Formula & Space group & Method & Result \\
\hline
C$_{5}$H$_{5}$CuN$_{3}$O$_{5}$ & Pnma & r2SCAN+rVV10 & mean Bader charge (Cu) 1.21 e; mean Bader charge (C) 0.78 e; mean Bader charge (O) -0.84 e; mean Bader charge (N) -0.58 e; mean Bader charge (H) 0.16 e \\
SrYAgS$_{3}$ & Pnma & r²SCAN & mean Bader charge (Ag) 0.21 e; mean Bader charge (Sr) 1.57 e; mean Bader charge (Y) 2.02 e; mean Bader charge (S) -1.26 e \\
La$_{2}$IrPd & Amm2 & r²SCAN & mean Bader charge (La) 1.40 e; mean Bader charge (Ir) -1.61 e; mean Bader charge (Pd) -1.19 e \\
RbAg2PSe2S2 & C2 & r2SCAN+rVV10 & mean Bader charge (Rb) 0.81 e; mean Bader charge (Ag) 0.37 e; mean Bader charge (P) 1.02 e; mean Bader charge (Se) -0.50 e; mean Bader charge (S) -0.78 e \\